intermetallic YbGaAl in P-3m1 / r2SCAN meta-GGA / electrical resistivity due to phonon scattering at 300 K in the direction of highest conductivity, calculated with r²SCAN: 13.32 μΩ-cm / resistivity ratio of the least conductive to the most conductive direction at the r2SCAN level: 2.94 / Ziman resistivity ρ$_{e}$-ph at T = 77 K: 2.51 μΩ-cm / r2SCAN relative temperature coefficient of the electron-phonon resistivity, d(ln ρ)/dT, at 300 K: 0.37 % per K / Drude relaxation time at 300 K (r2SCAN): 59.0 fs / ħω_p (r²SCAN): 2.20 eV